[HSE06 hybrid DFT] monoclinic hafnia, Ti–Y defect pair (Ti_Hf–Y_Hf), charge 0, spin 1/2, about C1 symmetry, nucleus: O with 3 Hf at 2.16 to 2.19 Å and 1 O at 2.26 Å, with the most spin (remark: a lower, rearranged state exists): net p spin on the atom (in its PAW sphere) = 0.558 electrons
[HSE06 hybrid DFT] alpha-Al2O3 (R-3c), Ir on Al's site, charge -1, spin 1/2, about C1 symmetry, nucleus: O with 4 Al at 1.85 to 2.01 Å, 4.75 Å from the atom with the most spin: net p spin on the atom (in its PAW sphere) = 0.004 electrons
[HSE06 hybrid DFT] m-zirconium dioxide, Al–Y defect pair (Al_Zr–Y_Zr), charge -1, spin 1/2, about C1 symmetry, nucleus: O with 1 Al at 1.89 Å, 1 Zr at 2.17 Å and 1 Y at 2.57 Å, with the most spin (remark: this charge is never the stable one): net p spin on the atom (in its PAW sphere) = 0.475 electrons
[HSE06 hybrid DFT] magnesium oxide, Ga–Ga defect pair (Ga_Mg–Ga_Mg), charge +1, spin 1/2, about C2v symmetry, nucleus: O with 5 Mg at 2.08 to 2.12 Å and 1 Ga at 2.16 Å, 2.16 Å from the atom with the most spin, mean of 2 alike (remark: this charge is never the stable one): net p spin on the atom (in its PAW sphere) = 0.050 electrons
[HSE06 hybrid DFT] orthorhombic disilicon dinitride oxide (Cmc21, No. 36), F–O defect pair (F_O–O_N), charge +1, spin 1/2, about C1 symmetry, nucleus: N with 3 Si at 1.71 to 1.75 Å, 1.71 Å from the atom with the most spin (remark: this charge is never the stable one): net p spin on the atom (in its PAW sphere) = 0.033 electrons
[HSE06 hybrid DFT] rutile GeO2 (P42/mnm), Al on Ge's site next to a vacancy of O, charge 0, spin 1/2, about C2v symmetry, nucleus: O with 3 Ge at 1.87 to 1.93 Å, 1.87 Å from the atom with the most spin (remark: this charge is never the stable one): net p spin on the atom (in its PAW sphere) = 0.072 electrons
[HSE06 hybrid DFT] ordered Hf0.5Zr0.5O2 (Pc, No. 7), substitutional Y impurity at the Zr site (Y_Zr), polar orthorhombic phase, Hf and Zr in alternate (001) planes, charge 0, spin 1/2, about C1 symmetry, nucleus: O with 2 Hf at 2.11 to 2.16 Å, 1 Y at 2.38 Å and 1 O at 2.39 Å, with the most spin (remark: a lower, rearranged state exists): net p spin on the atom (in its PAW sphere) = 0.549 electrons
[HSE06 hybrid DFT] monoclinic gallium(III) oxide, N–Sn defect pair (N_O–Sn_Ga), charge +1, spin 1/2, on the Ga site with 6 O at a mean 2.00 Å and the O site with 3 Ga at a mean 1.87 Å, about Cs symmetry, nucleus: O with 3 Ga at 1.84 to 1.97 Å, 2.91 Å from the atom with the most spin: net p spin on the atom (in its PAW sphere) = 0.025 electrons
[HSE06 hybrid DFT] α-quartz SiO2 (P3221), As on Si's site next to Hf on Si's site, charge 0, spin 1/2, about C1 symmetry, nucleus: O with 1 Si at 1.63 Å and 1 As at 1.75 Å, 1.75 Å from the atom with the most spin (remark: this charge is never the stable one): net p spin on the atom (in its PAW sphere) = 0.043 electrons
[HSE06 hybrid DFT] anatase titanium dioxide, substitutional Y impurity at the Ti site (Y_Ti), charge 0, spin 1/2, about C2v symmetry, nucleus: O with 2 Ti at 2.14 Å and 1 Y at 2.33 Å, with the most spin (remark: a lower, rearranged state exists): net p spin on the atom (in its PAW sphere) = 0.710 electrons
[HSE06 hybrid DFT] hexagonal lanthana (P-3m1, No. 164), F–Ge defect pair (F_O–Ge_La), charge +1, spin 1/2, on the O site with 6 La at a mean 2.73 Å, about Cs symmetry, nucleus: O with 1 Ge at 1.93 Å and 3 La at 2.50 to 2.58 Å, 1.93 Å from the atom with the most spin (remark: this charge is never the stable one): net p spin on the atom (in its PAW sphere) = 0.102 electrons
[HSE06 hybrid DFT] hafnon (hafnium silicate), Al–Al defect pair (Al_Si–Al_Si), charge -1, spin 1/2, about Cs symmetry, nucleus: O with 1 Al at 1.73 Å and 2 Hf at 2.04 to 2.18 Å, 2.75 Å from the atom with the most spin, mean of 2 alike (remark: this charge is never the stable one): net p spin on the atom (in its PAW sphere) = 0.036 electrons
[HSE06 hybrid DFT] gallium nitride, Be–Be defect pair (Be_Ga–Be_Ga), charge -1, spin 1/2, about Cs symmetry, nucleus: N with 1 Be at 1.77 Å and 2 Ga at 1.94 Å, with the most spin: net p spin on the atom (in its PAW sphere) = 0.524 electrons
[HSE06 hybrid DFT] zinc oxide, Ag–N defect pair (Ag_Zn–N_O), charge 0, spin 1, about C1 symmetry, nucleus: O with 3 Zn at 1.95 to 1.96 Å and 1 Ag at 2.15 Å, 3.57 Å from the atom with the most spin (remark: the ground state is unsure): net p spin on the atom (in its PAW sphere) = 0.100 electrons
[HSE06 hybrid DFT] aluminum nitride, Ca–Zn defect pair (Ca_Al–Zn_Al), charge +1, spin 3/2, about Cs symmetry, nucleus: N with 3 Al at 1.90 to 1.95 Å and 1 Ca at 2.22 Å, with the most spin, mean of 2 alike (remark: a state with opposed spins is lower; the ground state is unsure): net p spin on the atom (in its PAW sphere) = 0.489 electrons
[HSE06 hybrid DFT] β-silicon nitride, Ag interstitial defect (Ag_i), charge -2, spin 1/2, about Cs symmetry, nucleus: N with 3 Si at 1.69 to 1.83 Å, 1.83 Å from the atom with the most spin, mean of 2 alike (remark: this charge is never the stable one): net p spin on the atom (in its PAW sphere) = 0.010 electrons
[HSE06 hybrid DFT] 4H-silicon carbide (P63mc, No. 186), Be–Ga defect pair (Be_Si–Ga_Si), 4H polytype, charge 0, spin 1/2, on the hexagonal site of Si and the hexagonal site of Si, about C1 symmetry, nucleus: Be with 3 C at 1.78 to 1.89 Å, part of the defect, 1.89 Å from the atom with the most spin (remark: not fully relaxed; probably depends on the cell's size): net p spin on the atom (in its PAW sphere) = 0.021 electrons